| Compound | Space group | System | Method | Remark | Result |
|---|---|---|---|---|---|
| a 6-atom Rh cluster on bare ZrN(100) | - | lowest form found, unreacted with the surface | RPBE | the same calculation in r2SCAN+rVV10 missed its lab check; the program warned about an electronic state | binding energy per atom against isolated adatoms (positive if bound) 0.43 eV; energy to detach one atom as an isolated adatom 0.28 eV; energy per atom relative to the bulk metal 0.62 eV; binding energy per atom against free atoms (positive if bound) 4.37 eV; energy to split into adsorbed clusters of 4 and 2 atoms 0.78 eV; energy to split into adsorbed clusters of 3 and 3 atoms 0.99 eV |
| w-AlN:In with In at 8.33% of cation sites | - | stress-free, one quasi-random Al44In4N48 cell | PBEsol | not checked against measurements | lattice constant a 3.146 Å; lattice constant c 5.048 Å |
| uncovered (110) face of tungsten | - | Si atom (bonded to 3 H and N, and to 2 W of the surface) of intact adsorbed trisilylamine, coverage 0.88 per nm² | r2SCAN ΔSCF on r2SCAN+rVV10 geometries | its lab check passed, but had no case like this; partly dissociated, with a bond stretched by over 18%; at best metastable, as a reacted form is lower | core-level Si 2p3/2 binding energy (from the Fermi level, calibrated to one measured line) 100.52 eV |
| uncovered (110) face of molybdenum | - | S atom (bonded to 2 C, and to Mo of the surface) of intact adsorbed thiophene, coverage 0.89 per nm² | RPBE ΔSCF on r2SCAN+rVV10 geometries | its lab check passed, but had no case like this; at best metastable, as a reacted form is lower | core-level S 2p3/2 binding energy (from the Fermi level, calibrated to one measured line) 163.21 eV |
| substitutional Ti on Al sites at the (101)[010] symmetric tilt grain boundary of θ-phase CuAl2 | - | one solute atom per 0.92 nm² | PBEsol | not checked against measurements; a lower structure of the clean boundary exists | Rice-Wang change in the work of separation per solute atom (negative if embrittling) (solute at its most stable site on either fracture surface) 0.19 eV |
| the gas-phase reaction HfF2Cl2 → HfF2Cl + Cl | - | - | a collision-limit estimate on r2SCAN-D4//PBE0-D3(BJ) | not checked against measurements | log10 of an upper bound on the high-pressure rate constant in s⁻¹ (200 °C) -39.1; log10 of an upper bound on the high-pressure rate constant in s⁻¹ (300 °C) -29.4; log10 of an upper bound on the high-pressure rate constant in s⁻¹ (400 °C) -22.5 |
| amorphous Al2O3 on an amorphous InGaZnO4 substrate | - | Al atom (bonded to 4 O at 1.74 to 1.81 Å; 3.0 Å from the defect's centre; 1.3 Å into the amorphous Al2O3 from the interface) at an O vacancy (charge +2; 2.0 Å into the amorphous Al2O3 from the interface) in a stack | HSE06 | one small model of the interface; includes a wider rearrangement of the stack | intrinsic-atomic-orbital (IAO) charge of Al (ground state) 1.35 e |
| third transition state in the aqueous cleavage of the Ge-Si bond of Ge(OSiH3)3-SiH3 (a cluster model of SiGe under its native oxide) by HF2⁻ | - | 3 further explicit waters, etchant at 1 mol/L, associative path; at this point: Ge-Si breaks and H transfer | B3LYP-D4/C-PCM | - | Ge-Si distance (bond to the leaving group) 3.303 Å; magnitude of the imaginary frequency 152 cm-1 |
| Ti at the Σ5 (310)[001] symmetric tilt grain boundary in fcc Ir | - | one solute atom per 0.94 nm² | r2SCAN | this method missed its lab check | segregation energy from a substitutional site in bulk Ir (negative if bound) (most stable site) -0.24 eV |
| rutile germania | - | P replacing Ge, charge +1, no free-carrier scattering, averaged over directions | r2SCAN + T-matrix and Boltzmann transport | this method missed its lab check on dopants that give free carriers; the defect's scattering is probably a little low | threshold defect concentration (lowering the lattice thermal conductivity at 300 K by 10%) 7.9e+19 cm⁻³ |
| m-hafnia | - | N replacing O paired with N replacing O, charge -1, spin 1/2, on the O site with 4 Hf at a mean 2.20 Å and the O site with 4 Hf at a mean 2.20 Å, about Ci symmetry, nucleus: Hf with 6 O at 2.04 to 2.26 Å and 1 N at 2.17 Å, 2.17 Å from the atom with the most spin, mean of 2 alike | DD-PBE0 on HSE06 geometries | this charge is never the stable one | net spin on the atom (in its Voronoi cell) 0.008 electrons |
| low-density a-InGaZnO4 (ρ = 5.53 g/cm³) | - | Zn atom (with a share of the trapped electrons; neighbours O at 1.94, 1.98 and 2.13 Å; nearest metal In at 2.52 Å; 2.7 Å from the defect) at an O vacancy holding one H (charge -1; as H on metal; the missing O was bonded to 1 In, 2 Ga and 1 Zn; nearest metals Ga at 1.8 Å, In at 2.5 Å, Ga at 2.5 Å, Zn at 2.7 Å and Zn at 2.9 Å) | r2SCAN ΔSCF | not checked against measurements; a learned potential made the glass; it may ionize in a larger cell; metals trap two of the electrons, and in HSE06 such forms are almost never as stable as charge +1; includes a lasting rearrangement of the glass; without the cell's charged background, about 0.2 eV higher per unit of positive charge | core-level Zn 2p binding-energy shift (relative to its element's mean in the defect-free film) -0.45 eV |
| bare Cu(111) | - | reaction pyrrole → C4H4N* + H* (by C-H scission), 0.88 nm² cell | r2SCAN+rVV10 | not checked against measurements | reaction energy (from the separated reactants to the adsorbed products, with the surface annealed) -0.45 eV |
| interstitial O in amorphous In-Ga-Zn oxide (In:Ga:Zn = 4:1:1) | - | at a site where it rests at charge 0 as a peroxide ion, with O bonded to In at 2.10 Å, In at 2.37 Å, and O bonded to In at 2.23 Å, In at 2.28 Å | HSE06 (relaxed in HSE06) | a learned potential made the glass; not checked against measurements, and a related check on crystals missed; one site in one model | transition level above valence band (0/-2) 1.40 eV |
| ceria (CeO2) | Fm-3m | Cl on O's site | r2SCAN with HSE06 band edges | a further charge may be stable; this method missed its lab check | only stable charge 1 e |
| 4H-silicon carbide | P6_3mc | In replacing C, on the 2b site with 4 Si neighbours at a mean 1.88 Å | r2SCAN | - | Bader charge of the In atom (defect charge +4) 0.29 e; Bader charge of the In atom (defect charge 0) -0.46 e; Bader charge of the In atom (defect charge -1) -0.57 e |
| the gas-phase reaction HfMe4 → HfMe3 + Me | - | - | a collision-limit estimate on ωB97M-V//PBE0-D3(BJ) | not checked against measurements | log10 of an upper bound on the high-pressure rate constant in s⁻¹ (200 °C) -19.7; log10 of an upper bound on the high-pressure rate constant in s⁻¹ (300 °C) -13.0; log10 of an upper bound on the high-pressure rate constant in s⁻¹ (400 °C) -8.3 |
| rearranged configuration of a-SiO2 with free surface OH after HF adsorption at 5.5 molecules/nm² | - | 1.45 nm² cell | r2SCAN+rVV10 | a rebuilt layer, which a real surface needn't reach; one patch of a glass that a learned potential made | mean Bader charge before the modification (surface O bonded to 1 H of the added atoms) -1.66 e; mean Bader charge after the modification (surface O bonded to 1 H of the added atoms) -1.49 e; mean length of the intact back bonds to Si before the modification (surface O bonded to 1 H of the added atoms) 1.656 Å; mean length of the intact back bonds to Si after the modification (surface O bonded to 1 H of the added atoms) 1.617 Å |
| β-Ga2O3:Zr (C2/m, [Zr] = 6.3×10²⁰ cm⁻³, on 1.67% of Ga sites) | - | periodic array of neutral dopants, site beside 6 O, at the undoped r2SCAN lattice, no spin-orbit coupling | LAK on r2SCAN geometries | the same calculation in HSE06 missed its lab check | theoretical change in the band gap (undoped host with as many electrons in jellium) -0.003 eV; rise of the absorption edge (undoped host with as many electrons in jellium) 0.826 eV; optical effective mass (undoped host with as many electrons in jellium) 0.393 m_e; unscreened plasma energy (undoped host with as many electrons in jellium) 1.49 eV |
| amorphous TiO2 surface bearing 4.1 OH groups per nm² | - | reaction [C6H5N]H* + Ru(EtCp)2 → [C6H5N]Ru(EtCp)* + EtCpH (Ru(EtCp)2 = bis(ethylcyclopentadienyl)ruthenium) at a full inhibitor layer of aniline (bound by aniline + OH* → C6H6N* + H2O; 2.7 per nm²), less one molecule per cell,, 1.46 nm² cell | r2SCAN+rVV10 | an unconfirmed saddle; one patch of a glass that a learned potential made | reacting H-C distance at the transition state 1.32 Å; reacting Ru-N distance at the transition state 2.13 Å; reacting N-H distance at the transition state 1.42 Å; reacting Ru-C distance at the transition state (shortest of 5) 2.26 Å; reacting Ru-C distance at the transition state (longest of 5) 3.14 Å |
| interstitial Cl in amorphous In-Zn oxide (In:Zn = 1:2) | - | at a site where it rests at charge -1 as a chloride ion, with Cl bonded to Zn at 2.26 Å, Zn at 2.58 Å, Fermi level at the conduction band minimum, against ½Cl2 | r2SCAN | a learned potential made the glass; not checked against measurements; one site in one model; includes a lasting rearrangement of the glass | formation energy (charge -1) -0.77 eV |
| bare Si(001)-2×1 | - | band of the umbrella of GeH3 bonded to Ge (one mode per cell) at the reacting site after the step GeH4(g) → GeH3* + H* (at neighbouring atoms of two dimers in one row (bare Ge and bare Ge)), 2.4 nm² cell | rev-vdW-DF2 | the product may have lower forms | harmonic wavenumber 736 cm-1 |
| the reaction Ta(N(CH3)2)5* → Ta(N(CH3)2)4* + N(CH3)2* on Al-terminated Al3Ta(110) | - | - | r2SCAN+rVV10//rev-vdW-DF2 | the same calculation in rev-vdW-DF2 missed its lab check | activation barrier from the adsorbed reactant 0.27 eV; energy of the transition state relative to the gas-phase reactant -0.61 eV |
| rutile tin dioxide | - | Li replacing Sn, charge -3, no free-carrier scattering, averaged over directions | HSE06 (partly with r2SCAN force constants) + T-matrix and Boltzmann transport | the same calculation in r2SCAN missed its lab check on dopants that give free carriers; the defect's scattering is probably a little low | threshold defect concentration (lowering the lattice thermal conductivity at 300 K by 10%) 1.6e+19 cm⁻³; threshold defect concentration (lowering the lattice thermal conductivity at 300 K by 50%) 2.1e+20 cm⁻³ |
| In-Ga-O in the amorphous phase (In:Ga at. ratio 3:1) | - | O atom (of those within 4 Å) whose 1s level changes most at an O vacancy (charge 0) | HSE06 on r2SCAN geometries | such values missed their lab check; a learned potential made the glass; some sites may ionize in a larger cell; some sites aren't minima in HSE06; some sites include a lasting rearrangement of the glass | size of the quadrupole coupling C_Q of ¹⁷O (mean over 14 sites) 4.59 MHz; size of the quadrupole coupling C_Q of ¹⁷O (lowest of 14 sites) 1.52 MHz; size of the quadrupole coupling C_Q of ¹⁷O (highest of 14 sites) 7.11 MHz; scatter (1σ) of the size of the quadrupole coupling C_Q of ¹⁷O (over 14 sites) 1.61 MHz; size of the quadrupole coupling C_Q of ¹⁷O (mean over the 5 sites where it's bonded to 2 In and 1 Ga) 5.37 MHz; size of the quadrupole coupling C_Q of ¹⁷O (mean over the 4 sites where it's bonded to 3 In) 4.88 MHz |
| amorphous Si4O5N2 | - | reaction Si-O + HF → Si-F + H-O of one molecule with one Si-O bond, at one 1.64 Å bond picked for a low transition state, with the attacked Si bonded to 3 O and 1 N, and the leaving O to 2 Si at an angle of 125° to the bond | r2SCAN+rVV10 | this method missed its lab check on reaction energies; a learned potential made the glass; the attacked bond doesn't fully break | free energy of reaction (each gas at 1 bar, 25 °C) 0.02 eV; free energy of reaction (each gas at 1 bar, 400 °C) 0.60 eV; free energy of reaction (each gas at 1 bar, 900 °C) 1.34 eV |
| amorphous HfO2 on amorphous InGa3Zn2O8 | - | mean line of the regular O atoms inside the amorphous InGa3Zn2O8 in a stack | PBEsol ΔSCF on HSE06 geometries | one small model of the interface | core-level O 1s binding energy (from the valence band maximum of amorphous InGa3Zn2O8, calibrated to one measured line) 529.15 eV |
| SiF3CH3 adsorbed on Ru/Si-terminated CsCl-type RuSi(110) | - | - | detailed balance with unit sticking on r2SCAN+rVV10//rev-vdW-DF2 | the same calculation in rev-vdW-DF2 missed its lab check on binding energies | log10 of the desorption rate constant in s⁻¹ (200 °C) 12.2; log10 of the desorption rate constant in s⁻¹ (300 °C) 12.7; log10 of the desorption rate constant in s⁻¹ (400 °C) 12.9 |
| Hf0.5Zr0.5O2 in the tetragonal P42/nmc structure with Y replacing 6.25% of the cations, charge-balanced by vacancies on 1.56% of the O sites | - | clamped to the polar phase's (111) plane at -2% biaxial strain, in its own lowest orientation, one quasi-random Hf15Zr15Y2O63 cell | r2SCAN+rVV10 | the tetragonal cell is distorted, and is tetragonal only on average | mean Bader charge of Y 2.26 e; mean Bader charge of Hf 2.73 e; mean Bader charge of Zr 2.69 e; mean Bader charge of O -1.36 e |
| gaseous Al(nPr)Cl2 | - | name: dichloro(propyl)aluminium | ωB97X-D3(BJ) | - | Al-C distance (center to ligand) 1.933 Å; Al-Cl distance (center to ligand) 2.092 Å; smallest C-Al-Cl angle 120 degrees; largest C-Al-Cl angle 124 degrees; Cl-Al-Cl angle 116 degrees |
| pristine TiN(100) against an amorphous SiO2 surface carrying 4.1 OH groups per nm² | - | initial uptake of (2,4-dimethylpentadienyl)(ethylcyclopentadienyl)ruthenium after the inhibitor (dimethylamino)trimethylsilane (100 Pa; a full layer wherever it stays), precursor at 10 Pa | transition-state theory on optB88-vdW//r2SCAN+rVV10 (no better than guessing on published processes) | r2SCAN+rVV10 missed its lab check on sticking probabilities; first steps on ideal surfaces, not a film's selectivity; one patch of a glass that a learned potential made; the limits are for a further step that takes 1 s or no time; the slab has a lower form; this approach missed its lab check on selectivity; uptake on SiO2 is rough; uptake on TiN(100) may be too high | lower limit of log10 of the uptake rate on TiN(100) over that on SiO2 (250 °C) 16.2; upper limit of log10 of the uptake rate on TiN(100) over that on SiO2 (250 °C) 18.0 |
| isolated neutral Li–V diatomic system | - | lowest electronic state found, head-on collision, by centre-of-mass energy | scalar-relativistic r2SCAN | not checked against measurements; r2SCAN's free V atom has a configuration that isn't the lowest in CCSD(T) | distance of closest approach (at 1 eV) 1.702 Å; distance of closest approach (at 3 eV) 1.446 Å; distance of closest approach (at 10 eV) 1.138 Å; distance of closest approach (at 30 eV) 0.883 Å; distance of closest approach (at 100 eV) 0.622 Å |